Calculations on gaseous InCl2(NH3) (name: amminedichloroindium) with ωB97M-V//ωB97X-D3(BJ) (remark: not checked against measurements) yield a vertical ionization potential of 8.10 eV, an adiabatic ionization energy of 6.97 eV, a vertical electron affinity (VEA) of 1.88 eV, an adiabatic electron affinity EA_ad of 2.70 eV and a VDE of the anion of 3.50 eV.
With r2SCAN, we obtain for an In atom (bonded to 6 O; 3.52 Å from the defect) at interstitial H (charge -1; as a hydroxyl; nearest metals Ga at 2.4 Å, Zn at 2.6 Å, In at 2.7 Å, Ga at 2.8 Å and In at 2.9 Å) in amorphous In-Ga-Zn oxide (In:Ga:Zn = 3:2:1) (remark: not checked against measurements; a learned potential made the glass; it may ionize in a larger cell; metals trap two of the electrons, and in HSE06 such forms are almost never as stable as charge +1; without the cell's charged background, about 0.2 eV higher per unit of positive charge; with the core hole its sign may differ) an initial-state ΔBE(In 1s) vs. the In mean in the defect-free film of 0.10 eV and an In 1s binding energy shift in the initial-state approximation, relative to the same atom without the defect of 0.02 eV.
Calculations on an In atom (with a share of the trapped electrons; neighbours O at 2.16, 2.17 and 2.18 Å; nearest metal Zn at 3.11 Å; 2.23 Å from the defect) at an O vacancy holding one H (charge -1; as H on metal; the missing O was bonded to 2 In and 1 Ga; nearest metals Ga at 1.8 Å, In at 2.2 Å, In at 2.4 Å, Ga at 3.4 Å and Zn at 3.5 Å) in a-In–Ga–Zn–O with cation ratio In:Ga:Zn = 3:1:2 with r2SCAN (remark: such values missed their lab check, which had only other elements; a learned potential made the glass; it may ionize in a larger cell; metals trap two of the electrons, and in HSE06 such forms are almost never as stable as charge +1) yield a nuclear quadrupole interaction constant C_Q(¹¹⁵In) of -197 MHz and an electric field gradient asymmetry parameter of 0.51.
With r2SCAN+rVV10, we obtain for a (001)-oriented ferroelectric BaTiO$_3$ film (P4mm) sandwiched between short-circuited cobalt-terminated CoAl(001) electrodes (17 cation planes thick, ending in TiO2, CsCl-type CoAl strained to fit the film, abrupt single-domain model, at the interface that the polarization points toward) (remark: not checked against measurements) an out-of-plane separation Δz between the film's outermost cations and the electrode's terminating plane of 1.78 angstrom, a buckling of the first electrode layer of 0.00 angstrom, a Bader charge per unit area of the electrode half nearer the interface of 0.88 e/nm², an average net charge on the film's outermost oxygen atoms from Bader analysis of -1.22 e and a z(outermost O) − z(outermost cations) in the film (z pointing outward) of -0.10 angstrom.
Calculations on a free-standing (100) film of 6 cation layers cut from monoclinic (P21/c) ZrO2 (1×2 cell, bare) with LDA on r2SCAN+rVV10 geometries (remark: not checked against measurements) yield an E$_{surf}$ (mean of both faces) of 1.8 J m-2, an energy above the bulk monoclinic (P21/c) polymorph of 523.3 meV per cation and an unsigned vacuum potential jump ΔV$_{vac}$ between opposite faces of 0.00 eV.
Calculations on solid Cu(C13H17N2)2 (C13H17N2 has SMILES CCN=C(C)C=C([N-]C)c1ccccc1) (crystal of discrete molecules packed in P$\bar{1}$, 2 f.u. in the primitive cell) with PBE0-D4//rev-vdW-DF2 (remark: the same calculation in rev-vdW-DF2 missed its lab check on differences between like compounds) yield an energy of sublimation in the static-lattice approximation of 148.2 kJ/mol, a heat of sublimation at 298 K (approximated as static energy − 2RT) of 143.2 kJ/mol and a ΔE$_{disp}$ (D4 part of the static sublimation energy) of 173.8 kJ/mol.
With B3LYP-D4/C-PCM with no outer waters, we obtain for aqueous [Cu(NO3)(H2O)5]⁺ (octahedral, doublet, ligand bound by 1 O; ligand, in any protonation state: nitrate) an O–H bond length for the most positively charged H of 0.972 angstrom, a ZPE correction of 362.8 kJ/mol and a coordination number of the Cu center of 6.
With RPBE//PBE0-D3(BJ), we obtain for the gas-phase reaction Al(C2H5)2(dmap) → AlH(C2H5)(dmap) + C2H4 (dmap: 1-dimethylamino-2-propoxide) (remark: the same calculation in ωB97M-V missed its lab check) an enthalpy of reaction at 298 K of 86.6 kJ/mol.
Calculations on lone Pt atom on a substrate-free pristine 1H-WSe$_2$ single layer with rev-vdW-DF2 on r2SCAN+rVV10 geometries (remark: the same calculation in r2SCAN+rVV10 missed its lab check) yield an E$_{sheet}$ + E$_{free}$ atom − E$_{sheet}$+atom at the most stable site of 2.66 eV and a penetration transition-state energy vs. free atom of -0.08 eV.
With ωB97M-V//r2SCAN+rVV10, we obtain for benzene adsorbed on α-cristobalite SiO2(101) with 4.9 single silanols per nm² (non-dissociative adsorption, θ = 0.61 nm⁻²) (remark: the same calculation in r2SCAN+rVV10 missed its lab check) an adsorption energy E$_{ads}$ (negative = exothermic) of -0.57 eV.
With r2SCAN, we obtain for 3C-SiC (space group F-43m) doped with 1.8×10²¹ cm⁻³ Sb occupying 3.7% of the Si sites (regularly spaced neutral dopants, constrained to the pristine r2SCAN cell, no SO coupling) (remark: not checked against measurements) a ΔE$_V$ on doping (host-core aligned) of -0.070 eV, a Bloch spectral weight of the VB edge of 99 %, a VBM weight on Sb of 1.9 %, a shift of the conduction band minimum on doping, referenced to the host atomic cores of -0.103 eV, a spectral weight retained by the conduction band edge of 99 % and a proportion of the CBM wavefunction residing on Sb of 9.3 %.
With PBEsol (partly with r2SCAN force constants) + T-matrix and Boltzmann transport, we obtain for a B$_\text{Ga}$ center in zinc-blende GaAs (space group F$\bar{4}$3m) (neutral, defect concentration 1 × 10²⁰ cm⁻³) (remark: the same calculation in r2SCAN missed its lab check) an average rate of phonon scattering by defects at 0.5 THz of 0.023 ns⁻¹, an average rate of phonon scattering by defects at 1 THz of 0.47 ns⁻¹, an average rate of phonon scattering by defects at 1.5 THz of 4.4 ns⁻¹, an average rate of phonon scattering by defects at 2 THz of 24 ns⁻¹, an average rate of phonon scattering by defects at 3 THz of 61 ns⁻¹ and an average rate of phonon scattering by defects at 4 THz of 23 ns⁻¹.
With HSE06-D3(BJ)//r2SCAN+rVV10, we obtain for the reaction acetone → acetone* (bound by its C and its O) on amorphous Al$_2$O$_3$ with 7.2 OH per 100 Å² of surface (surface cell area 1.11 nm²) (remark: not checked against measurements; one patch of a glass that a learned potential made; the slab has a lower form) an E(adsorbed products) − E(separated reactants), with the surface annealed of -0.81 eV.
With LAK on r2SCAN geometries, we obtain for an O atom (bonded to 2 In and 1 Ga; 3.35 Å from the defect) at interstitial H (charge +1; as a hydroxyl; nearest metals In at 2.6 Å, In at 2.6 Å, In at 3.0 Å, Ga at 3.0 Å and Zn at 3.3 Å) in InGaZnO$_4$ (amorphous, low density, 4.75 g/cm³) (remark: such values missed their lab check; a learned potential made the glass) a ¹⁷O C_Q of 4.18 MHz.
Calculations on crystalline silicon (Fd-3m) with 9.2×10²⁰ cm⁻³ of arsenic impurities occupying 1.85% of the lattice sites (regularly spaced neutral dopants, constrained to the pristine r2SCAN cell, no SO coupling) with TASK on r2SCAN geometries (remark: the same calculation in HSE06 missed its lab check) yield a calculated shift in bandgap energy from the undoped to the doped crystal (host-like band edges) of -0.020 eV.
With PBEsol, we obtain for the Cl-decorated Σ19 (116)/[1$\bar{1}$0] STGB in BCC Mo (solute coverage 1.63 atoms/nm²) (remark: the same calculation in r2SCAN missed its lab check) a most negative segregation energy among the sites, from the most stable site in bulk Mo (negative = attractive) of -2.92 eV.
Calculations on CNH* → NH* + C* on Ni(111) with optB88-vdW//rev-vdW-DF2 (remark: not checked against measurements) yield a ΔE of reaction with adsorbates at infinite separation of 0.19 eV.
Calculations on Ni-doped Rh(100) (one substitutional dopant, site 3.7 Å below the surface) with r2SCAN+rVV10 on rescaled rev-vdW-DF2 geometries (remark: the same calculation in rev-vdW-DF2 missed its lab check on pure metals) yield an E$_{sub}$ (Ni replacing Rh, vs. solid Rh and FM solid Ni) of 0.32 eV.
Calculations on the rutile phase of TiO$_2$ ((001) thin film under 50% of the strain needed to match the MoO$_2$ lattice, space group I$\bar{4}$, parent rutile axes a ≤ b, single-domain state at 0 K, strain held fixed) with PBEsol (remark: the same calculation in r2SCAN+rVV10 missed its lab check; undoped rutile TiO2 comes out much too soft) yield an out-of-plane dielectric constant between fields of ±1 MV/cm of 274, an electric-field-induced polarisation normal to the film plane at 1 MV/cm of 24.15 μC/cm2 and an electrostatic energy density stored at 1 MV/cm along the film normal of 13.02 J/cm³.
Calculations on the [Sc(C$_5$H$_7$O$_2$)(H$_2$O)$_5$]²⁺ complex in water (capped trigonal prismatic, singlet, ligand bound by 2 carbonyl O; ligand, in any protonation state: acetylacetonate) with ωB97M-V/SMD//B3LYP-D4 with 12 explicit outer waters yield a total IAO charge of the explicit outer hydration shell of 0.55 e.
Calculations on benzene adsorbed on hydroxylated monoclinic HfO2(-111), with 2.3 terminal OH and 2.3 bridging OH per nm² (coverage 0.76 per nm², intact) with r2SCAN+rVV10 yield a shortest interfacial C-Hf bond, adsorbate C to substrate Hf of 3.07 angstrom.
Calculations on O_i defect in amorphous In-Ga-Zn oxide, cation ratio In:Ga:Zn = 1:4:1 (site with a peroxide configuration at q = 0, one O bonded to two In (2.19, 2.19 Å), the other to Ga (1.87 Å) and In (2.27 Å), E$_F$ at the CBM, referenced to ½O$_2$) with HSE06 (relaxed in HSE06) (remark: a learned potential made the glass; not checked against measurements, and a related check on crystals missed; one site in one model; includes a lasting rearrangement of the glass) yield an E$_f$ (q = -2) of -2.43 eV.
Calculations on the reaction Si-F + H2 → Si-H + HF of one molecule with one Si-F bond in FSG (SiOF) with 7 at.% F (modeled as Si$_{36}$F$_8$O$_{68}$) (for one representative 1.58 Å bond, attacked Si with Si–F 1.58 Å and Si–O 1.61, 1.61 and 1.61 Å, leaving F bonded to 1 Si) with transition-state theory on r2SCAN+rVV10 (remark: not checked against measurements; the glass is a bond-switching model; no tunnelling or back reaction) yield a log10 of the attempt frequency in s⁻¹ at 900 °C, including the zero-point energy factor of 9.8.
Calculations on gaseous TeEt2 (name: diethyltellurium) with binary-encounter-Bethe (BEB) theory on Hartree-Fock orbitals with an ωB97M-V threshold (remark: not checked against measurements) yield a maximum total electron ionization cross section σ$_{max}$ of 16.6 Å² and an electron energy at the ionization cross section maximum of 65 eV.
With DD-PBE0 on HSE06 geometries, we obtain for H$_\text{i}$–Ag$_\text{Si}$ in c-Si (charge -1, spin 1/2, about Cs symmetry, nucleus: Ag with 1 H at 1.76 Å and 4 Si at 2.36 to 2.79 Å, part of the defect, 2.45 Å from the atom with the most spin) (remark: transition-metal guests' couplings missed their lab check; not fully relaxed; the orbital term is left out, and may be large) a Fermi contact term a for ¹⁰⁷Ag of 13.2 MHz and a (A$_∥$ − A$_{iso}$)/2 for ¹⁰⁷Ag of -15.8 MHz.
Calculations on a B$_\text{Ga}$ center in hexagonal GaN (charge +1, spin 1/2, about C3v symmetry, nucleus: Ga with 4 N at 1.93 to 1.94 Å, 1.93 Å from the atom with the most spin, mean of 3 alike) with r2SCAN on HSE06 geometries yield an e²qQ/h for ⁶⁹Ga of 12.0 MHz and a Voronoi spin population of the atom of -0.006 electrons.
Calculations on one Hf atom on free-standing graphene with a divacancy whose 4 rim atoms are replaced by O with rev-vdW-DF2 on r2SCAN+rVV10 geometries (remark: the same calculation in r2SCAN+rVV10 missed its lab check; a lower state that displaces an atom of the sheet isn't counted) yield an E$_{sheet}$ + E$_{free}$ atom − E$_{sheet}$+atom at the most stable site of 5.66 eV and a ΔE at the most stable site, relative to an adatom on the defect-free sheet of -4.04 eV.
With PBEsol + Boltzmann transport with a constant relaxation time, we obtain for BaRu2Ge2 (space group Fddd) (r2SCAN structure, axes a < b < c) (remark: the same calculation in r2SCAN missed its lab check on Hall coefficients for a constant mean free path; the mean Hall coefficient's sign depends on the scattering that is assumed; so anisotropic that a polycrystal's value can lie far from the mean) a weak-field ordinary Hall coefficient at 295 K with the magnetic field along the a axis of 11.9 ×10⁻¹⁰ m³/C, a weak-field ordinary Hall coefficient at 295 K with the magnetic field along the b axis of -7.72 ×10⁻¹⁰ m³/C, a weak-field ordinary Hall constant at 295 K for a c-axis field (positive if hole-like) of -23.6 ×10⁻¹⁰ m³/C and an orientationally averaged weak-field ordinary Hall coefficient at 295 K of -6.50 ×10⁻¹⁰ m³/C.
Calculations on polar o-Hf$_{0.5}$Zr$_{0.5}$O$_2$ with 6.25% of the cations replaced by Ge ((111) thin film under -2% biaxial strain, one quasirandom Hf$_{15}$Zr$_{15}$Ge$_2$O$_{64}$ supercell) with r2SCAN+rVV10 yield a volume/cation of 32.69 Å^3, a mean polar displacement of the anions from their fluorite sites of 0.253 angstrom and an average biaxial film stress σ$_f$ (compressive negative) of -8.3 GPa.
Calculations on the reaction RuO3(OH)* → RuO4* + H* on Ru/Si-terminated CsCl-type RuSi(110) with harmonic transition-state theory on r2SCAN+rVV10//rev-vdW-DF2 (remark: the same calculation in rev-vdW-DF2 missed its lab check on barriers) yield a lg(k$_{fwd}$/s⁻¹) at 200 °C of 1.1, a lg(k$_{fwd}$/s⁻¹) at 300 °C of 3.2, a lg(k$_{fwd}$/s⁻¹) at 400 °C of 4.6 and a log10 of the reverse reaction rate per site in s⁻¹ at unit coverages and 300 °C of 5.9.
Calculations on the gas-phase reaction BMe2(OSiH3) → BMe2 + OSiH3 with PBE0-D3(BJ) (remark: not checked against measurements) yield a bond dissociation enthalpy (BDE) at 298 K of 601.7 kJ/mol and a reaction entropy change at 298 K, 1 bar of 168 J/(mol K).
With r2SCAN, we obtain for a Zn atom (bonded to 4 O; 3.52 Å from the defect) at an O vacancy (charge +2; the missing O was bonded to 1 In, 1 Ga and 2 Zn; nearest metals Zn at 2.1 Å, In at 2.5 Å, Ga at 2.6 Å, Zn at 2.7 Å and Zn at 3.5 Å) in a-In–Ga–Zn–O with cation ratio In:Ga:Zn = 4:2:3 (remark: such values missed their lab check; a learned potential made the glass; includes a lasting rearrangement of the glass) a ⁶⁷Zn quadrupole coupling constant (C_Q) of 13.8 MHz and an electric field gradient asymmetry parameter of 0.46.